DFT results

Crystal, Space group, System, Functional, Remark, Result
GeSi8C, R3m, "(11-20) surface, 3.7 Å film", r2SCAN meta-GGA, doubtful: it includes the strain energy of another functional's geometry, surface formation energy 0.90 J m⁻²
hexagonal Ti3Ni3Ge2Si, P-62m, "(10-10) facet, 16.0 Å thick", r2SCAN meta-GGA, -, DOS near EF (about ±0.2 eV) 0.748 states/eV per atom
orthorhombic Cd2Zn2SSe3, Amm2, "Hg on the Cd site (HgCd), 1/8 substitution", PET-OMAD-S (machine-learned potential), -, substitution energy 0.78 eV
Ag2Cr3TaS8, R-3m, "neutral S vacancy (next to 1 Ag and 3 Cr), 28-atom cell", HSEsol, -, computed largest gap near EF 0.978 eV; computed occupied-unoccupied gap 0.978 eV; net magnetic moment of the simulation cell (spin only) 18 Bohr magnetons; highest spin magnetic moment among all atomic sites 3.033 Bohr magnetons